At the PBEsol ΔSCF on r2SCAN geometries level, a pair made of P incorporated on the Si sublattice and P incorporated on the C sublattice in 4H-SiC (4H polytype, charge 0, on the C site with 4 Si at 1.88 to 1.90 Å and the Si site with 4 C at 1.88 to 1.89 Å, atom: P with 3 Si at 2.14 to 2.15 Å and 1 P at 2.40 Å, part of the defect) (remark: such values missed their lab check, which had only other elements) shows a P 2p BE shift referenced to the phosphorus-on-silicon defect with charge +1 of -3.82 eV. At the GGA-PBEsol level, wurtzite AlN with Sr on 4.17% of the cation sites and Ge on 4.17% of the cation sites (stress-free, one quasi-random Al44Sr2Ge2N48 cell) (remark: the same calculation in r2SCAN+rVV10 missed its lab check) shows a thickness-mode electromechanical coupling coefficient kt² of 7.0 %. At the PBE0-D3(BJ)//ωB97X-D3(BJ) level, the gas-phase dissociative ionization e⁻ + SiH(OEt)3 → SiH(OEt)2 + OEt⁺ (rearranged) + 2 e⁻ (remark: not checked against measurements) shows a thermochemical threshold at 0 K of 11.29 eV. At the a collision-limit estimate on PBE0-D3(BJ) level, the gas-phase reaction HfF(OMe)3 → HfF(OMe)2 + OMe (remark: not checked against measurements) shows a log₁₀ of the upper-bound high-pressure-limit rate coefficient in s⁻¹ at 200 °C of -31.6, a log₁₀ of the upper-bound high-pressure-limit rate coefficient in s⁻¹ at 300 °C of -22.5 and a log₁₀ of the upper-bound high-pressure-limit rate coefficient in s⁻¹ at 400 °C of -16.1. At the r2SCAN ΔSCF level, interstitial F in InGaZnO4 (P2/m) (Ga and Zn ordered in rows, charge -1, atom: O with 2 Ga at 1.83 to 2.02 Å and 2 Zn at 2.07 to 2.08 Å, 2.4 Å from the defect) (remark: such values missed their lab check) shows an O 1s core-level shift relative to the same site in the perfect crystal of -0.72 eV, an O 1s core-level binding energy shift relative to the average over O sites in the perfect crystal of -0.64 eV, an initial-state component of the oxygen 1s XPS chemical shift, referenced to the same crystallographic site in the defect-free host of -0.78 eV and a final-state contribution to the O 1s core-level shift relative to the same site in the perfect crystal of 0.06 eV. At the GGA-PBEsol level, the band of the O-H stretch of hydrogen-bonded OH bonded to two Hf (2 modes per cell) at the reacting site before the step OH* + EtSH → SEt* + H2O on hydroxyl-terminated monoclinic HfO2(-111) with 2.3 terminal and 2.3 bridged OH per nm² (supercell cross-section 1.3 nm²) shows a bond length averaged over the stretching bonds of 1.030 Å. According to binary-encounter-Bethe (BEB) theory on Hartree-Fock orbitals with an ωB97M-V threshold, gaseous BCl2(NH3) (name: amminedichloroboron) (remark: not checked against measurements) has an electron collisional ionisation rate coefficient in a Maxwellian plasma with kT_e = 2 eV of 8e-16 m³/s, an electron collisional ionisation rate coefficient in a Maxwellian plasma with kT_e = 3 eV of 4.2e-15 m³/s, an electron collisional ionisation rate coefficient in a Maxwellian plasma with kT_e = 5 eV of 2.1e-14 m³/s and an electron collisional ionisation rate coefficient in a Maxwellian plasma with kT_e = 10 eV of 9.1e-14 m³/s. According to rev-vdW-DF2 on r2SCAN+rVV10 geometries, the reaction Si-C + H2 → Si-H + H-C of one molecule with one Si-C bond in a-SiOC (9 at.% C, H-free, Si42C10O64 supercell) (for the bond that gave the lowest TS in the search) (remark: barely checked against measurements; the glass is a bond-switching model; probably about 0.2 eV too low, to judge by coupled cluster on molecules) has a barrier to reaction from the molecule's energetically most favourable state beside the bond of 1.62 eV. At the transition-state theory on HSE06-D3(BJ)//r2SCAN+rVV10 level, the etch step (*Si)3SiH + H2(g) → (*Si)2SiH2 + *SiH (H2 breaking the Si-Si back bond) on Si(111), with one H on each top Si atom (1.15 nm² cell) (remark: r2SCAN+rVV10 missed its lab check on barriers) shows a log10 of the reaction rate per free site (s⁻¹) from the gas at 1 Torr and 25 °C of -42.7, a log10 of the reaction rate per free site (s⁻¹) from the gas at 1 Torr and 250 °C of -22.5 and a log10 of the reaction rate per free site (s⁻¹) from the gas at 1 Torr and 600 °C of -11.8. According to PBEsol ΔSCF on r2SCAN+rVV10 geometries, a Ta atom (in C10H31N5Ta; bonded to 5 N, and to O of the surface) of reacted Ta(NMe2)5 (turned into C10H31N5Ta (with H from the slab, on O)) on α-cristobalite SiO2(101) with 4.9 single silanols per nm² (coverage 0.61 per nm²) (remark: not checked against measurements; other products may be lower; less sure for a transition metal in a compound) has a core-level Ta 4f7/2 binding-energy shift (relative to Ta bonded to 5 N in gaseous Ta(NMe2)5) of 0.95 eV. At the r2SCAN+rVV10//rev-vdW-DF2 level, C2H2 adsorbed on I-precovered Rh(111) with 4.0 I atoms per nm² (cell cross-section 1.01 nm^2) (remark: the same calculation in rev-vdW-DF2 missed its lab check on clean surfaces; the slab's lower magnetic state isn't used) shows a chemisorption or physisorption energy (negative if bound) of -2.47 eV and an adsorption energy relative to that on the clean surface (positive = destabilized) of 0.68 eV. At the RPBE level, a single phosphorus atom on the (100) face of copper (remark: the same calculation in r2SCAN+rVV10 missed its lab check on barriers) shows a surface migration energy by the hopping mechanism, easiest direction of 1.069 eV. At the ωB97M-V/C-PCM//B3LYP-D4 with no outer waters level, the aqueous equilibrium [SiO(OH)3]⁻ + C2H5NO2 ⇌ [Si(C2H4NO2)(OH)4]⁻ (ligand, in any protonation state: glycinate) (remark: not checked against measurements, and ωB97M-V/SMD's mean absolute error on binding constants is 8.1 log units) shows a log K at 25 °C of 3.3. At the r2SCAN+rVV10//rev-vdW-DF2 level, cyclo[C(C(CH)(CH3))CCHC(CH3)(O)CHCH](ads) → cyclo[C(C(C)(CH3))CCHC(CH3)(O)CHCH](ads) + H(ads) on Ru(10-11) (remark: the same calculation in rev-vdW-DF2 missed its lab check) shows an activation energy from the adsorbed reactant of 0.57 eV. According to r2SCAN+rVV10, Mo(CO)6 adsorbed on bare Pt(111) (1.07 nm² cell) (remark: a lower, reacted state exists; its electronic state is in doubt) has a d_min(C_molecule–Pt_surface) of 1.94 Å, a d_min(Mo_molecule–Pt_surface) of 2.86 Å, an adsorption-induced elongation of the molecule's longest-stretched Mo-C bond of 12 % and a Bader net charge of the adsorbate of 0.10 e. At the rev-vdW-DF2//r2SCAN+rVV10 level, the reaction CH3O3S* + H2 → MeSO3H + H* at a full inhibitor layer of methanesulfonic acid (bound by MeSO3H + OH* → CH3SO3* + H2O; 3.6 per nm²) on a-Al2O3 (7.2 OH/nm²) (simulation cell cross-section 1.11 nm²) (remark: r2SCAN+rVV10 missed its lab check on layers' densities and losses; one patch of a glass that a learned potential made; the reference surface relaxed to a lower form; the slab has a lower form) shows an energy of the adsorbed products relative to the separated reactants of 1.45 eV, a net reaction energy with reactants and products at infinite separation of 2.52 eV and a by-product desorption energy of 1.07 eV. According to LAK, La2PI2 (P-3m1) (r2SCAN-relaxed structure) (remark: without dispersion, so weakly bound layers or chains may lie too far apart) has a Fermi velocity averaged over the Fermi surface of 5.25 ×10⁵ m/s. According to ωB97M-V//PBE0-D3(BJ), the gas-phase reaction Al(CH3CH(CH2)CH3)2Cl → AlCl + CH3CH(CH3)CH2CH2CH(CH3)CH3 (remark: not checked against measurements) has a ΔHr(T = 298 K) of 86.7 kJ mol⁻¹. At the r²SCAN level, an In atom (with a share of the trapped electrons; neighbours O at 2.10, 2.19, 2.32, 2.34 and 2.47 Å; nearest metal In at 2.84 Å; 2.22 Å from the defect) at an O vacancy (charge 0; the missing O was bonded to 4 In; nearest metals In at 2.1 Å, In at 2.2 Å, In at 2.6 Å, In at 2.7 Å and Zn at 3.3 Å) in amorphous In-Zn mixed oxide with a molar In-to-Zn ratio of 5:1 (remark: such values missed their lab check, which had only other elements; a learned potential made the glass; the structure isn't a minimum in HSE06) shows a QCC C_Q for In-115 of -256 MHz and a ηQ of 0.86. At the r2SCAN+rVV10 level, an antiparallel HfS2 bilayer undergoing an interlayer translation from the AbC AcB to the AbC BaC registry (out-of-plane pressure of 8 GPa, stacking labeled bottom to top, anions in uppercase) (remark: this method missed its lab check) shows a Frenkel–Kontorova soliton width for a shear wall of 2.31 nm. At the ωB97M-V/SMD//B3LYP-D4 with no outer waters level, aqueous-phase [Ta(C3H2O4)(C3H3O4)(OH)2(H2O)] (distorted octahedral, singlet, ligand bound by 3 carboxyl O, protonated at carboxyl O; ligand, in any protonation state: malonate) shows an IAO charge on Ta of 2.01 e, an IAO-derived net charge of bound C3H2O4 of -1.07 e, an IAO-derived net charge of bound C3H3O4 of -0.53 e, a mean IAO charge of the hydroxo ligands of -0.29 e, a sum of IAO atomic charges over the coordinated water molecule of 0.16 e and an IAO partial charge of the most positively charged hydrogen atom of 0.444 e. According to scalar-relativistic Hartree-Fock, the isolated neutral Si–Ta diatomic system (lowest-energy state found, with respect to the isolated atoms) (remark: not checked against measurements; lacks spin-orbit coupling, which matters here) has an interatomic potential at 1.5 Å of 14.23 eV, an interatomic potential at 1.6 Å of 9.005 eV, an interatomic potential at 1.8 Å of 3.072 eV, an interatomic potential at 2 Å of 0.419 eV and an interatomic potential at 2.2 Å of -0.741 eV. According to RPBE on rescaled r2SCAN geometries, the V_Si–H complex in TiSi2 (Cmcm) (symmetry-distinct Si site of lowest energy, 3 H–Ti and 3 H–Si contacts) (remark: not checked against measurements) has an Eb of interstitial H to the vacancy (no ZPE, Eb > 0 for attraction) of 0.96 eV and a zero-point-corrected vacancy binding energy E_bind of interstitial H (ZPE from r2SCAN, positive when binding is favorable) of 1.01 eV. According to RPBE//rev-vdW-DF2, adsorbed SiClI on Si-terminated tetragonal MoSi2(112) (remark: the same calculation in rev-vdW-DF2 missed its lab check) has a formation energy w.r.t. HCl(g) + SiH4(g) + HI(g) + H2(g) of -1.50 eV. According to HSE06-D3(BJ)//r2SCAN+rVV10, the reaction B2H6(g) → BH3* + BH3(g) (dissociative adsorption; one BH3 stays on the Ge rest atom) at an adatom and the nearest rest atom (bare Ge and bare Ge) on adatom-reconstructed clean Ge(111)-2×2 (periodic surface cell, 1.66 nm²) (remark: not checked against measurements) has an E_ads of the unreacted molecule (negative = bound) of -0.37 eV and a net reaction energy including product desorption, from separated reactants to separated products of 0.88 eV. According to HSE, an interstitial O2 molecule in amorphous In-Ga-Zn oxide (In:Ga:Zn = 1:1:2) (at a site beside a void where it rests at charge 0 as a triplet O2 molecule, with O bonded to no metal, and O bonded to no metal) (remark: a learned potential made the glass; not checked against measurements, and a related check on crystals missed; one site in one model; includes a lasting rearrangement of the glass) has an effective correlation energy U of -0.30 eV. According to transition-state theory on optB88-vdW//r2SCAN+rVV10, the reaction MoF6 → MoF5* + F* at a full inhibitor layer of aniline (bound by aniline → C6H6N* + ½ H2; 4.5 per nm²), less one molecule per cell, on clean (100) surface of TiN (supercell area 1.78 nm², p_gas = 10 Pa) (remark: not checked against measurements; from a constrained structure, not a true saddle; the rate leaves out the wait in a deeper state, so may be far too fast; the top may be a constrained point on the way into the layer; with estimated vibrations) has a log10(k_−1/s⁻¹) for the reverse step at 400 °C of -17.3 and a log10 of the fraction of impinging molecules that react at 400 °C of 0.0. According to harmonic transition-state theory on optB88-vdW//rev-vdW-DF2, *AlH(CH3)Br → *Al(CH3)Br + *H on the Al/Sc-terminated Al3Sc(111) facet (remark: the same calculation in rev-vdW-DF2 missed its lab check on barriers) has a log10 of the forward rate constant in s⁻¹ at 200 °C of 12.9, a log10 of the forward rate constant in s⁻¹ at 300 °C of 12.9, a log10 of the forward rate constant in s⁻¹ at 400 °C of 13.0, a log10 of the reverse rate coefficient in s⁻¹ per surface site at 300 °C, for unit coverages of the reacting species of 9.7 and a log10 of the fraction of gas-phase collisions with the surface that lead to reaction at 300 °C of 0.0. At the HSE level, a Si dangling bond (backed by two Ge and one Si) with added F near the interface of HfO2/SiO2 on Si0.75Ge0.25(001) strained to Si (depth 0.6 Å in Si0.75Ge0.25, interface 4 = lower (001) Si0.75Ge0.25 face meeting SiO2) (remark: one site in one model; the site was built around H, so may be tight; a lower structure may be missing; not checked against measurements) shows a reaction energy ΔE of passivation by atom exchange with F2 molecules, for a Fermi level in the middle of the Si0.75Ge0.25 band gap (ΔE < 0 if exothermic) of -4.57 eV and a passivation reaction energy (negative if exothermic) from HF, releasing 1/2 H2 (Fermi level at mid-gap of Si0.75Ge0.25) of -1.67 eV. According to r²SCAN, a pair made of the H interstitial and a Ge-site vacancy in alpha-quartz GeO2 (net charge -1 e) has an atoms-in-molecules (AIM) charge of one oxygen atom 1.0 Å from the defect's center of -0.59 e, an atoms-in-molecules (AIM) charge of one oxygen atom 1.8 Å from the defect's center of -1.26 e, an atoms-in-molecules (AIM) charge of one oxygen atom 2.1 Å from the defect's center of -0.61 e, an atoms-in-molecules (AIM) charge of one oxygen atom 2.3 Å from the defect's center of -1.22 e, an atoms-in-molecules (AIM) charge of one germanium atom 2.4 Å from the defect's center of 2.49 e and a Ge Bader charge averaged over 2 atoms located 3.2 Å from the center of the defect of 2.46 e. At the r²SCAN level, the bcc Mo(110) / MnP-type PtSi(010) junction (bottom-up sequence, lattice matching 14:3 (surface cells), largest strain 2.1%, in-plane rotation of close-packed rows 6° per successive crystal) (remark: this method missed its lab check; an idealized interface) shows a work of adhesion between lower Mo and upper PtSi of 3.54 J m⁻². According to RPBE//r2SCAN+rVV10, the reaction AsH3(g) → AsH2* + H* (dissociative adsorption; AsH2 goes to the Si atom and H to the Ge atom) at neighbouring atoms of two dimers in one row (bare Si and bare Ge) on bare silicon (001) wafer surface, 2×1 reconstructed (periodic surface cell, 2.36 nm²) (remark: not checked against measurements; a state with two lone dangling bonds may have a lower, spin-polarized form) has a reaction energy relative to the separated reactants of -1.06 eV.